According to PBE0-D3(BJ)//ωB97X-D3(BJ), the gas-phase dissociative ionization e⁻ + GeMe(vinyl) → Ge(vinyl)⁺ + CH3 + 2 e⁻ (remark: not checked against measurements) has a thermochemical threshold energy at 0 K of 9.57 eV.
According to ωB97M-V//r2SCAN+rVV10, the etch step (*O)2Si(OH)2 + HCl(g) → (*O)2SiCl(OH) + H2O(g) (HCl replacing OH) on OH-terminated α-quartz SiO2(0001) (9.7 geminal silanols/nm²) (lateral cell area of 1.44 nm²) (remark: r2SCAN+rVV10 missed its lab check on barriers; the saddle may be that of another motion) has an activation barrier (from the adsorbed state) of 0.97 eV, a transition-state energy (relative to the separated reactants) of 0.78 eV and a reverse barrier (from the adsorbed products) of 0.74 eV.
According to rev-vdW-DF2, cyclo[CCHCHCHCH] adsorbed on Si-terminated IrSi(011) (axes b < a < c) (remark: this method missed its lab check) has a formation energy (against CH4(g) and H2(g)) of 5.56 eV.
According to rev-vdW-DF2//r2SCAN+rVV10, the reaction SiH2I2 → SiH2I* + I* at a full inhibitor layer of (dimethylamino)trimethylsilane (bound by SiMe3(NMe2) → SiC5H14N* + ½ H2; 2.0 per nm²) on clean W(110) (lateral cell area: 1.48 nm²) (remark: not checked against measurements; the inhibitors move aside, over an unknown barrier; the top may be a constrained point on the way into the layer) has a transition-state energy (relative to the separated reactants) of 0.27 eV.
According to DFT (r2SCAN), interstitial Zn at the 90° Shockley partial in Si [Fd-3m] (Burgers vector 1/6⟨112⟩, line along ⟨110⟩, glide plane (111), core structure: glide set, with the double-period reconstruction, one defect per 15.4 Å of line) (remark: this method missed its lab check) has a binding energy to the dislocation (positive if they attract, Fermi level at mid-gap, charge 0 at the core and +1 in the bulk) of 1.07 eV, a binding energy to the dislocation (positive if they attract, charge +1) of 0.75 eV and a binding energy to the dislocation (positive if they attract, charge 0) of 1.08 eV.
According to PBEsol ΔSCF on r2SCAN+rVV10 geometries, a Cl atom (bonded to 3 Mo of the surface) of reacted Si(nPr)Cl3 (split into C3H7Cl2Si (on O) and Cl (on Mo)) on Mo(110)-(2×1)-O (θ = 1/2, 3-fold hollow sites) (surface concentration Γ = 0.89 nm⁻²) (remark: not checked against measurements; other products may be lower) has a core-level Cl 2p3/2 binding-energy shift (relative to Cl bonded to Si in gaseous Si(nPr)Cl3, after adding the adsorbate-free surface's work function) of -1.77 eV.
According to DFT (PBEsol), a single Cu adatom on Cu(111) with Ru in a quarter of its top layer (remark: the same calculation in r2SCAN+rVV10 missed its lab check on metal adatoms; the added element's arrangement is assumed) has an adsorption energy from the free atom (negative if bound) of -3.238 eV.
According to LAK on r2SCAN geometries, an O atom (bonded to 4 Zn; 3.19 Å from the defect) at an O vacancy holding one H (charge -1; as H on metal; the missing O was bonded to 3 In and 1 Zn; nearest metals Zn at 1.5 Å, Zn at 1.7 Å, Zn at 1.8 Å, Zn at 2.4 Å and Zn at 3.2 Å) in InGaZnO4 in the amorphous phase (remark: such values missed their lab check; a learned potential made the glass; metals trap two of the electrons, and in HSE06 such forms are almost never as stable as charge +1; includes a lasting rearrangement of the glass) has a quadrupole coupling C_Q of ¹⁷O of 0.86 MHz.